tetragonal Ba1 P4 Pd8 [I4/m] by r²SCAN → plasma frequency ωp 3.27 eV, r.m.s. Fermi speed 4.15 ×10⁵ m/s, ρ·λ 20.9 ×10⁻¹⁶ Ω m², minimum plasma frequency 3.19 eV, ωp,max 3.42 eV, resistivity–mean free path product along the best axis 19.2 ×10⁻¹⁶ Ω m²
Ti4Mn3Cu [P4/mmm] by r²SCAN → unscreened plasma energy of the conduction electrons 3.69 eV, minimum principal-axis bare plasma energy ħω_p,min 3.36 eV, first (lowest) plasmon energy 15.84 eV, solar absorptance αs (opaque) 43 %, T_lum (film thickness 10 nm) 19 %, width of the hyperbolic region 0.00 eV
cubic Au1 Pt1 Ti6 [Pm-3] by r²SCAN → total magnetic moment per atom 0.00 μB per atom
C16H16 [P-4n2] by r2SCAN+rVV10 → pressure derivative of the band gap -96.5 meV/GPa, calculated band gap volume deformation potential 1.30 eV, calculated dE_g^dir/d ln V 1.61 eV, bulk modulus 13.5 GPa
tetragonal Pd1 Pt9 Ti2 [P4/mmm] by r²SCAN → interband part of Im ε(ω) at a photon energy of 0.5 eV 68, interband part of Im ε(ω) at a photon energy of 0.75 eV 50, interband part of Im ε(ω) at a photon energy of 1 eV 50, interband part of Im ε(ω) at a photon energy of 1.25 eV 56, interband part of Im ε(ω) at a photon energy of 1.5 eV 52, interband part of Im ε(ω) at a photon energy of 2 eV 40
cubic Ni4 Pt1 Sc1 [F-43m] by r²SCAN → reflectance at a wavelength of 450 nm 56 %, reflectance at a wavelength of 550 nm 58 %, reflectance at a wavelength of 633 nm 63 %, reflectance at a wavelength of 650 nm 64 %
monoclinic Ag5 Al2 Au5 [C2/m] by r²SCAN → CIE L* 89, a* 3, CIE 1976 b* coordinate 6, CIE 1976 a,b chroma 7
monoclinic F6 Ru1 Tl2 [C2/m] by r²SCAN → cell volume per atom 16.3 A^3/atom
tetragonal Ag1 Ba2 Pd4 Sn3 [P-4m2] by r²SCAN → EFG Vzz (Ba) -2.08 ×10²¹ V/m², EFG asymmetry (Ba) 0.79, absolute value of the nuclear quadrupole coupling constant of barium 11.9 MHz, highest Ba NQR frequency 6.53 MHz, EFG Vzz (Ag) 6.04 ×10²¹ V/m², EFG asymmetry (Ag) 0.00
AgMgPO4 [P-1] by r²SCAN → mean atoms-in-molecules (AIM) basin volume for Ag 18.1 Å³, mean atoms-in-molecules (AIM) basin volume for Mg 4.8 Å³, mean atoms-in-molecules (AIM) basin volume for P 2.7 Å³, mean atoms-in-molecules (AIM) basin volume for O 13.9 Å³
tetragonal Al1 Ga2 Zr1 [I-4m2] by r²SCAN → EFG Vzz (Zr) -2.04 ×10²¹ V/m², EFG asymmetry (Zr) 0.00, absolute value of the nuclear quadrupole coupling constant of zirconium 8.69 MHz, highest Zr NQR frequency 2.61 MHz, EFG Vzz (Al) -1.41 ×10²¹ V/m², EFG asymmetry (Al) 0.00
monoclinic F1 H5 Mg3 [P2/m] by r²SCAN → mean atoms-in-molecules (AIM) basin volume for Mg 5.6 Å³, mean atoms-in-molecules (AIM) basin volume for H 12.1 Å³, mean atoms-in-molecules (AIM) basin volume for F 14.6 Å³